Calculated properties

1. interface-adjacent O vacancy for o-Hf$_{0.5}$Zr$_{0.5}$O$_{2}$(100) on a-SiO$_{2}$, distance from interface 2 into o-Hf$_{0.5}$Zr$_{0.5}$O$_{2}$: 0.4 Å, site bonded to 1 hafnium and 1 zirconium atoms: HSE (remark: one site in one model; a metastable level; this method missed its lab check) thermodynamic transition level (+2/+1) with respect to the valence band maximum of orthorhombic Hf$_{0.5}$Zr$_{0.5}$O$_{2}$ 4.66 eV, transition level below conduction band of orthorhombic Hf0.5Zr0.5O2 (+2/+1) 0.90 eV, E$_{t}$ − E$_{v}$ (+2/+1), a-SiO$_{2}$ 5.11 eV, E$_{C}$ − E$_{t}$ (+2/+1, a-SiO$_{2}$) 2.36 eV, thermodynamic transition level (+1/0) with respect to the valence band maximum of orthorhombic Hf$_{0.5}$Zr$_{0.5}$O$_{2}$ 4.52 eV, transition level below conduction band of orthorhombic Hf0.5Zr0.5O2 (+1/0) 1.04 eV
2. interface-adjacent O vacancy for o-Hf$_{0.5}$Zr$_{0.5}$O$_{2}$(100) on a-Al$_{2}$O$_{3}$, a-Al$_{2}$O$_{3}$ side, 0.0 Å from interface 1, local coordination 2 Al + 1 Hf + 1 Zr: r²SCAN (remark: one site in one model; one charge is only metastable; the glass itself may hold the carrier; a lower electronic state wasn't relaxed; the same calculation in HSE06 missed its lab check) thermodynamic transition level (-1/-2) with respect to the valence band maximum of orthorhombic Hf$_{0.5}$Zr$_{0.5}$O$_{2}$ 4.91 eV